ωB97M-V/SMD//B3LYP-D4 gives the transition state in the aqueous oxidation of the Ge-Si bond of GeH2(SiH3)-SiH3 (a cluster model of SiGe) by H2SO5 (3 further explicit waters, etchant at 1 mol/L, its parts already together, one-step oxidation; at this point: Ge-O forms, Si-O forms, Ge-Si breaks, O-O breaks and 2 H transfers) a Ge-Si Wiberg bond order (bond to the leaving group) of 0.77, an intrinsic atomic orbital charge on the central Ge of 0.08 e, an intrinsic atomic orbital charge on the leaving Si of 0.57 e and a Ge-O Wiberg bond order (forming bond) of 0.14. ωB97M-V/SMD//B3LYP-D4 gives the intermediate in the aqueous oxidation of the Ge-Si bond of Ge(SiH3)(OH)2-SiH3 (a cluster model of SiGe) by peracetic acid with HF (3 further explicit waters, etchant at 1 mol/L, its parts already together, multistep oxidation; at this point: with the bond whole) a Ge-Si Wiberg bond order (bond to the leaving group) of 0.83, an intrinsic atomic orbital charge on the central Ge of 0.77 e and an intrinsic atomic orbital charge on the leaving Si of 0.58 e. ωB97M-V/SMD//B3LYP-D4 gives the TS1 structure on the aqueous-phase pathway for Ge–Si scission of GeH(SiH3)F-SiH3 (a molecular model of SiGe) by the OH⁻ anion (3 further explicit waters, etchant at 1 mol/L, associative path; at this point: Ge-O forms and 2 H transfers) a Ge-Si Wiberg bond order (bond to the leaving group) of 0.97, an intrinsic atomic orbital charge on the central Ge of 0.53 e, an intrinsic atomic orbital charge on the leaving Si of 0.42 e and a Ge-O Wiberg bond order (forming bond) of 0.17. ωB97M-V/SMD//B3LYP-D4 gives the first transition state (TS1) for aqueous Ge-Si scission in the SiGe model cluster GeH2(SiH3)-SiH3 by HF in the presence of H3O⁺ (3 further explicit waters, etchant at 1 mol/L, its parts already together, direct path with no adduct; at this point: Ge-F forms, Ge-Si breaks and H transfer) a Ge-Si Wiberg bond order (bond to the leaving group) of 0.22, an intrinsic atomic orbital charge on the central Ge of 0.62 e, an intrinsic atomic orbital charge on the leaving Si of -0.19 e and a Ge-F Wiberg bond order (forming bond) of 0.46. ωB97M-V/SMD//B3LYP-D4 predicts that the first transition state in the aqueous oxidation of the Ge-Si bond of GeH2(SiH3)-SiH3 (a cluster model of SiGe) by HO2⁻ (1 further explicit water, etchant at 1 mol/L, multistep oxidation; at this point: Si-O forms) has a Ge-Si Wiberg bond order (bond to the leaving group) of 1, an intrinsic atomic orbital charge on the central Ge of 0.05 e and an intrinsic atomic orbital charge on the leaving Si of 0.45 e. ωB97M-V/SMD//B3LYP-D4 gives the first transition state in the aqueous oxidation of the Ge-Si bond of Ge(SiH3)(OH)2-SiH3 (a cluster model of SiGe) by peracetic acid (3 further explicit waters, etchant at 1 mol/L, multistep oxidation; at this point: Ge-O forms and 3 H transfers) a Ge-Si Wiberg bond order (bond to the leaving group) of 0.95, an intrinsic atomic orbital charge on the central Ge of 0.84 e, an intrinsic atomic orbital charge on the leaving Si of 0.43 e and a Ge-O Wiberg bond order (forming bond) of 0.10. ωB97M-V/SMD//B3LYP-D4 predicts that the TS1 structure on the aqueous-phase pathway for Ge–Si scission of Ge(SiH3)(OH)2-SiH3 (a molecular model of SiGe) by the HF2⁻ anion (2 further explicit waters, etchant at 1 mol/L, associative path; at this point: Ge-F forms and 3 H transfers) has a Ge-Si Wiberg bond order (bond to the leaving group) of 0.95, an intrinsic atomic orbital charge on the central Ge of 0.83 e, an intrinsic atomic orbital charge on the leaving Si of 0.45 e and a Ge-F Wiberg bond order (forming bond) of 0.05. ωB97M-V/SMD//B3LYP-D4 predicts that the first intermediate in the aqueous oxidation of the Ge-Si bond of Ge(GeH3)(SiH3)(OH)-SiH3 (a cluster model of SiGe) by peracetic acid (3 further explicit waters, etchant at 1 mol/L, multistep oxidation; at this point: with the bond whole) has a Ge-Si Wiberg bond order (bond to the leaving group) of 0.91, an intrinsic atomic orbital charge on the central Ge of 0.29 e and an intrinsic atomic orbital charge on the leaving Si of 0.57 e. ωB97M-V/SMD//B3LYP-D4 predicts that the first saddle point on the reaction path for Ge–Si bond rupture by HF in water-solvated Ge(SiH3)2F-SiH3 (cluster model for SiGe) (3 further explicit waters, etchant at 1 mol/L, associative path; at this point: Ge-F forms and H transfer) has a Ge-Si Wiberg bond order (bond to the leaving group) of 0.97, an intrinsic atomic orbital charge on the central Ge of 0.39 e, an intrinsic atomic orbital charge on the leaving Si of 0.44 e and a Ge-F Wiberg bond order (forming bond) of 0.15. ωB97M-V/SMD//B3LYP-D4 gives the first transition state in the aqueous oxidation of the Ge-Si bond of Ge(SiH3)(OH)2-SiH3 (a cluster model of SiGe) by H2O2 with H3O⁺ (3 further explicit waters, etchant at 1 mol/L, its parts already together, multistep oxidation; at this point: Si-O forms and 2 H transfers) a Ge-Si Wiberg bond order (bond to the leaving group) of 0.87, an intrinsic atomic orbital charge on the central Ge of 0.75 e and an intrinsic atomic orbital charge on the leaving Si of 0.62 e. ωB97M-V/SMD//B3LYP-D4 gives the second transition state in the aqueous oxidation of the Ge-Si bond of Ge(SiH3)(OH)2-SiH3 (a cluster model of SiGe) by H2O2 with H3O⁺ (3 further explicit waters, etchant at 1 mol/L, its parts already together, multistep oxidation; at this point: Ge-Si breaks) a Ge-Si Wiberg bond order (bond to the leaving group) of 0.57, an intrinsic atomic orbital charge on the central Ge of 0.61 e and an intrinsic atomic orbital charge on the leaving Si of 0.78 e. ωB97M-V/SMD//B3LYP-D4 predicts that the intermediate in the aqueous oxidation of the Ge-Si bond of Ge(SiH3)(OH)2-SiH3 (a cluster model of SiGe) by HO2⁻ (4 further explicit waters, etchant at 1 mol/L, multistep oxidation; at this point: with the bond whole) has a Ge-Si Wiberg bond order (bond to the leaving group) of 0.87, an intrinsic atomic orbital charge on the central Ge of 0.76 e and an intrinsic atomic orbital charge on the leaving Si of 0.56 e. ωB97M-V/SMD//B3LYP-D4 predicts that the intermediate in the aqueous oxidation of the Ge-Si bond of GeH2(SiH3)-SiH3 (a cluster model of SiGe) by HO2⁻ (6 further explicit waters, etchant at 1 mol/L, multistep oxidation; at this point: with the bond whole) has a Ge-Si Wiberg bond order (bond to the leaving group) of 0.72, an intrinsic atomic orbital charge on the central Ge of -0.12 e and an intrinsic atomic orbital charge on the leaving Si of 0.69 e. ωB97M-V/SMD//B3LYP-D4 gives the second transition state in the aqueous oxidation of the Ge-Si bond of GeH2(SiH3)-SiH3 (a cluster model of SiGe) by HO2⁻ (no further explicit waters, etchant at 1 mol/L, multistep oxidation; at this point: Ge-O forms, Ge-Si breaks and O-O breaks) a Ge-Si Wiberg bond order (bond to the leaving group) of 0.55, an intrinsic atomic orbital charge on the central Ge of -0.08 e, an intrinsic atomic orbital charge on the leaving Si of 0.78 e and a Ge-O Wiberg bond order (forming bond) of 0.15. ωB97M-V/SMD//B3LYP-D4 predicts that the intermediate in the aqueous cleavage of the Ge-Si bond of Ge(SiH3)(OH)2-SiH3 (a cluster model of SiGe) by HF with acetic acid (3 further explicit waters, etchant at 1 mol/L, its parts already together, associative path; at this point: adduct) has a Ge-Si Wiberg bond order (bond to the leaving group) of 0.93, an intrinsic atomic orbital charge on the central Ge of 0.90 e, an intrinsic atomic orbital charge on the leaving Si of 0.41 e and a Ge-F Wiberg bond order (new bond) of 0.38. ωB97M-V/SMD//B3LYP-D4 gives the second transition state in the aqueous oxidation of the Ge-Si bond of Ge(SiH3)(OH)2-SiH3 (a cluster model of SiGe) by peracetic acid with HF (3 further explicit waters, etchant at 1 mol/L, its parts already together, multistep oxidation; at this point: Ge-O forms, Ge-Si breaks, O-O breaks and H transfer) a Ge-Si Wiberg bond order (bond to the leaving group) of 0.64, an intrinsic atomic orbital charge on the central Ge of 0.71 e, an intrinsic atomic orbital charge on the leaving Si of 0.69 e and a Ge-O Wiberg bond order (forming bond) of 0.12. ωB97M-V/SMD//B3LYP-D4 predicts that the transition state in the aqueous cleavage of the Ge-Si bond of GeH(GeH3)(SiH3)-SiH3 (a cluster model of SiGe) by HF2⁻ (3 further explicit waters, etchant at 1 mol/L, direct path with no adduct; at this point: Si-F forms, Ge-F forms, Ge-Si breaks and H transfer) has a Ge-Si Wiberg bond order (bond to the leaving group) of 0.11, an intrinsic atomic orbital charge on the central Ge of 0.50 e, an intrinsic atomic orbital charge on the leaving Si of 0.01 e and a Ge-F Wiberg bond order (forming bond) of 0.48. ωB97M-V/SMD//B3LYP-D4 gives the first intermediate in the aqueous cleavage of the Ge-Si bond of Ge(GeH3)(SiH3)(OH)-SiH3 (a cluster model of SiGe) by OH⁻ (3 further explicit waters, etchant at 1 mol/L, associative path; at this point: adduct) a Ge-Si Wiberg bond order (bond to the leaving group) of 0.96, an intrinsic atomic orbital charge on the central Ge of 0.38 e and an intrinsic atomic orbital charge on the leaving Si of 0.41 e. ωB97M-V/SMD//B3LYP-D4 predicts that the first transition state in the aqueous oxidation of the Ge-Si bond of GeH(GeH3)2-SiH3 (a cluster model of SiGe) by H2O2 (3 further explicit waters, etchant at 1 mol/L, multistep oxidation; at this point: Si-O forms and 2 H transfers) has a Ge-Si Wiberg bond order (bond to the leaving group) of 0.91, an intrinsic atomic orbital charge on the central Ge of -0.06 e and an intrinsic atomic orbital charge on the leaving Si of 0.56 e. ωB97M-V/SMD//B3LYP-D4 gives the first transition state in the aqueous oxidation of the Ge-Si bond of Ge(SiH3)(OH)2-SiH3 (a cluster model of SiGe) by HO2⁻ (6 further explicit waters, etchant at 1 mol/L, multistep oxidation; at this point: Si-O forms) a Ge-Si Wiberg bond order (bond to the leaving group) of 0.93, an intrinsic atomic orbital charge on the central Ge of 0.83 e and an intrinsic atomic orbital charge on the leaving Si of 0.45 e. ωB97M-V/SMD//B3LYP-D4 predicts that the first transition state in the aqueous cleavage of the Ge-Si bond of GeH2(SiH3)-SiH3 (a cluster model of SiGe) by F⁻ with NH4⁺ (3 further explicit waters, etchant at 1 mol/L, its parts already together, direct path with no adduct; at this point: Ge-F forms, Ge-O forms and Ge-Si breaks) has a Ge-Si Wiberg bond order (bond to the leaving group) of 0.03, an intrinsic atomic orbital charge on the central Ge of 0.68 e and an intrinsic atomic orbital charge on the leaving Si of -0.28 e. ωB97M-V/SMD//B3LYP-D4 gives the transition state in the aqueous cleavage of the Ge-Si bond of Ge(SiH3)2(OH)-SiH3 (a cluster model of SiGe) by HF (3 further explicit waters, etchant at 1 mol/L, direct path with no adduct; at this point: Ge-F forms, Ge-Si breaks and 2 H transfers) a Ge-Si Wiberg bond order (bond to the leaving group) of 0.12, an intrinsic atomic orbital charge on the central Ge of 0.82 e, an intrinsic atomic orbital charge on the leaving Si of -0.20 e and a Ge-F Wiberg bond order (forming bond) of 0.53. ωB97M-V/SMD//B3LYP-D4 gives the solute Ge(SiH3)(OH)2-SiH3 in liquid H2O (before the bond indicated by the dash is attacked) a Ge-Si Wiberg bond order (bond to the leaving group) of 0.93, an intrinsic atomic orbital charge on the central Ge of 0.85 e, an intrinsic atomic orbital charge on the leaving Si of 0.41 e, a HOMO energy of -9.511 eV and a LUMO energy (may be a diffuse state) of 0.824 eV. ωB97M-V/SMD//B3LYP-D4 gives the first intermediate in the aqueous cleavage of the Ge-Si bond of Ge(OSiH3)2(SiH3)-SiH3 (a cluster model of SiGe under its native oxide) by HF2⁻ (3 further explicit waters, etchant at 1 mol/L, associative path; at this point: adduct) a Ge-Si Wiberg bond order (bond to the leaving group) of 0.93, an intrinsic atomic orbital charge on the central Ge of 0.85 e, an intrinsic atomic orbital charge on the leaving Si of 0.43 e and a Ge-F Wiberg bond order (new bond) of 0.20. ωB97M-V/SMD//B3LYP-D4 predicts that the third transition state in the aqueous oxidation of the Ge-Si bond of GeH2(SiH3)-SiH3 (a cluster model of SiGe) by H2O2 with NH3 (3 further explicit waters, etchant at 1 mol/L, its parts already together, multistep oxidation; at this point: Ge-O forms, O-O breaks and 2 H transfers) (remark: the vibrations don't confirm a saddle) has a Ge-Si Wiberg bond order (bond to the leaving group) of 0.13, an intrinsic atomic orbital charge on the central Ge of -0.42 e and an intrinsic atomic orbital charge on the leaving Si of 0.95 e. ωB97M-V/SMD//B3LYP-D4 gives the third transition state in the aqueous oxidation of the Ge-Si bond of Ge(SiH3)(OH)2-SiH3 (a cluster model of SiGe) by peracetic acid (3 further explicit waters, etchant at 1 mol/L, multistep oxidation; at this point: Ge-O forms, Ge-Si breaks, O-O breaks and 2 H transfers) a Ge-Si Wiberg bond order (bond to the leaving group) of 0.67, an intrinsic atomic orbital charge on the central Ge of 0.69 e, an intrinsic atomic orbital charge on the leaving Si of 0.69 e and a Ge-O Wiberg bond order (forming bond) of 0.09. ωB97M-V/SMD//B3LYP-D4 gives aqueous GeH(SiH3)(OH)-SiH3 (before any attack on the bond shown by the dash) a Ge-Si Wiberg bond order (bond to the leaving group) of 0.96, an intrinsic atomic orbital charge on the central Ge of 0.50 e, an intrinsic atomic orbital charge on the leaving Si of 0.42 e, a HOMO energy of -9.269 eV and a LUMO energy (may be a diffuse state) of 0.856 eV. ωB97M-V/SMD//B3LYP-D4 gives the first intermediate in the aqueous oxidation of the Ge-Si bond of GeH(SiH3)(OH)-SiH3 (a cluster model of SiGe) by H2O2 (3 further explicit waters, etchant at 1 mol/L, multistep oxidation; at this point: with the bond whole) a Ge-Si Wiberg bond order (bond to the leaving group) of 0.34, an intrinsic atomic orbital charge on the central Ge of 0.12 e and an intrinsic atomic orbital charge on the leaving Si of 0.87 e. ωB97M-V/SMD//B3LYP-D4 gives the intermediate in the aqueous cleavage of the Ge-Si bond of Ge(SiH3)(OH)2-SiH3 (a cluster model of SiGe) by HF with HCl (3 further explicit waters, etchant at 1 mol/L, its parts already together, associative path; at this point: adduct) a Ge-Si Wiberg bond order (bond to the leaving group) of 0.94, an intrinsic atomic orbital charge on the central Ge of 0.87 e, an intrinsic atomic orbital charge on the leaving Si of 0.46 e and a Ge-F Wiberg bond order (new bond) of 0.49. ωB97M-V/SMD//B3LYP-D4 predicts that the intermediate in the aqueous oxidation of the Ge-Si bond of GeH-Si at a corner of a ten-atom cage cut from silicon and capped with H, as on a (111) face, with Si elsewhere (a cluster model of SiGe) by HO2⁻ (3 further explicit waters, etchant at 1 mol/L, multistep oxidation; at this point: with the bond whole) has a Ge-Si Wiberg bond order (bond to the leaving group) of 0.42, an intrinsic atomic orbital charge on the central Ge of -0.36 e and an intrinsic atomic orbital charge on the leaving Si of 0.69 e. ωB97M-V/SMD//B3LYP-D4 gives the second transition state in the aqueous oxidation of the Ge-Si bond of GeH3-SiH3 (a cluster model of SiGe) by HO2⁻ (3 further explicit waters, etchant at 1 mol/L, multistep oxidation; at this point: Ge-O forms, Ge-Si breaks, O-O breaks and H transfer) a Ge-Si Wiberg bond order (bond to the leaving group) of 0.61, an intrinsic atomic orbital charge on the central Ge of 0.05 e, an intrinsic atomic orbital charge on the leaving Si of 0.75 e and a Ge-O Wiberg bond order (forming bond) of 0.14. ωB97M-V/SMD//B3LYP-D4 predicts that the first transition state in the aqueous oxidation of the Ge-Si bond of Ge(SiH3)(OH)2-SiH3 (a cluster model of SiGe) by H2O2 with NH3 (3 further explicit waters, etchant at 1 mol/L, its parts already together, multistep oxidation; at this point: Si-O forms and H transfer) has a Ge-Si Wiberg bond order (bond to the leaving group) of 0.94, an intrinsic atomic orbital charge on the central Ge of 0.84 e and an intrinsic atomic orbital charge on the leaving Si of 0.46 e.